When Li₂PbSnS₂Se₂ (space group P2) (-0.75% biaxial strain parallel to (001)) is calculated with HSE06, the lattice constant a is 6.761 Å, the lattice constant b is 6.820 Å, the lattice constant c is 8.284 Å, the density is 4.885 g/cm³, the mean distance to the nearest neighbour is 2.503 Å and the shortest distance from S to its first shell of neighbours is 2.387 Å. When ScTiPd₆ (space group P4/mmm) (+2% biaxial strain parallel to (001)) is calculated with r2SCAN, the lattice constant a is 4.017 Å, the lattice constant c is 7.687 Å, the density is 9.793 g/cm³, the mean distance to the nearest neighbour is 2.757 Å, the shortest distance from Ti to its first shell of neighbours is 2.734 Å and the longest distance from Ti to its first shell of neighbours is 2.840 Å.